Simulation summary

Compound, Symmetry, Functional, Crystal density [g cm⁻³], ΔE vs. competing phases [meV per atom], Cohesive energy [eV per atom], N(E_F) [per eV per atom]
Pb4O7, Fd-3m, r²SCAN, 9.68, 88, 3.74, 0.18